Calculated properties

Calculations on an N atom (bonded to 2 Si at 1.63 to 1.64 Å with an angle of 144°; 2.7 Å into the amorphous Si3N4 from the interface) in a stack of Si₃N₄ on (111) silicon with HSE (remark: one small model of the interface) yield a ground-state IAO charge of N of -1.18 e.